Crystal  Symmetry  Method  Remark  Result
LuNbO₄ (lutetium orthoniobate)  I4₁/amd  DD-RSH-CAM  -  median ħω of optical transitions 11.70 eV
KIn₂ClBr₂  I4/mmm  DFT-r2SCAN  -  median ħω of optical transitions 5.012 eV
NaLiTi₂Ir₂Sn₂  P4̄m2  SCAN+rVV10  -  median ħω of optical transitions 3.254 eV
cubic boron monoarsenide  F4̄3m  DFT-r2SCAN  -  median ħω of optical transitions 6.004 eV
Sr₂SnS₃  C2/c  SCAN+rVV10  -  median ħω of optical transitions 4.637 eV
Cd2HfTiO6  R3  DSH  -  median ħω of optical transitions 9.582 eV
FeOs₃In₁₂  Amm2  TM  -  median ħω of optical transitions 2.516 eV
MgO (magnesium monoxide)  -  vdW-DF2  -  median ħω of optical transitions 11.29 eV
Sn4Hg2SeS2Te3  Pm  SCAN+rVV10  -  median ħω of optical transitions 2.065 eV
Cu4Zn2SiGeSe8  Amm2  MVS  -  median ħω of optical transitions 5.281 eV
SnSO  P213  TPSS  -  median ħω of optical transitions 3.943 eV
Mg₂AgGaSe₃S  Cm  DFT-r2SCAN  -  median ħω of optical transitions 6.283 eV; ΔE_mix vs. I4̄2m Mg₂AgGaS₄ and I4̄2m Mg₂AgGaSe₄ 3.193 meV/atom
Bi₃SbO₂S₄  Cm  DFT-HSE06  -  median ħω of optical transitions 4.428 eV
FeSi-type osmium monosilicide  P2₁3  GW (G₀W₀@PBEsol)  -  median ħω of optical transitions 3.932 eV
Cs₂LiSb  Cmcm  DFT-r2SCAN  -  median ħω of optical transitions 3.134 eV
Rb₁₀CuAuO₄Te₂  I4/mmm  RS-DDH  -  median ħω of optical transitions 8.343 eV
BaTiP₂O₈  P3̄  HSE12s  -  median ħω of optical transitions 12.34 eV
YBi₃Mo₄N₁₂  C2  DFT-HSE06  -  median ħω of optical transitions 4.928 eV
Ir2As2TeSe  P21  MS2  -  median ħω of optical transitions 3.742 eV; ΔE_mix vs. P213 IrAsTe and P213 IrAsSe 26.28 meV/atom
Sb4SiS8  F-43m  TPSSh  -  median ħω of optical transitions 4.420 eV
Cs₂LiAgBr₄  P4mm  DFT-HSE06  -  median ħω of optical transitions 9.678 eV
cotunnite-type zirconium(IV) oxide  Pnma  DFT-PBEsol  -  median ħω of optical transitions 7.779 eV
zinc-blende GaN  F-43m  DD-RSH-CAM  -  median ħω of optical transitions 9.654 eV
BeZn₄Te₅  Cm  DFT-PBEsol  -  median ħω of optical transitions 4.466 eV
Na6S2O9  I4/mmm  MS-B86bl  doubtful: the cell isn't fully relaxed  median ħω of optical transitions 11.86 eV
Ba3SrSnS5  Cm  DFT-r2SCAN  -  median ħω of optical transitions 5.116 eV
In₃GaScAlP₆  C2  DFT-HSE06  -  median ħω of optical transitions 4.964 eV; ΔE_mix vs. C222 In₃GaAl₂P₆ and C222 In₃GaSc₂P₆ 1.843 meV/atom
Zn₃TeSe₂  I2₁2₁2₁  DFT-HSE06  -  median ħω of optical transitions 4.974 eV
Au2GeO3  Cc  DFT-HSE06  -  median ħω of optical transitions 7.088 eV
CsSr₂SbO₅  Immm  DFT-HSE06  -  median ħω of optical transitions 11.36 eV
Na₂Li₂SnO₄  P1̄  DFT-HSE06  -  median ħω of optical transitions 10.52 eV
LaScVAsO8  I-4m2  DFT-PBEsol  -  median ħω of optical transitions 7.469 eV; ΔE_mix vs. I4̄m2 Sc₂VAsO₈ and I4̄m2 La₂VAsO₈ 43.59 meV/atom